Simulation summary

| crystal | space group | case | functional | remark | isotropic ⁶⁷Zn hyperfine coupling a [MHz] | axial ⁶⁷Zn hyperfine coupling b (A∥ = a + 2b) [MHz] |
|---|---|---|---|---|---|---|
| wurtzite ZnO | P63mc | vacancy of Zn, charge 0, spin 1, about Cs symmetry, nucleus: Zn with 4 O at 1.94 to 2.00 Å, 2.0 Å from the atom with the most spin, mean of 2 alike, the lower in isotropic coupling's size of 2 such | DD-PBE0 on HSE06 geometries | the isotropic part lacks core polarization | -8.91 | -0.84 |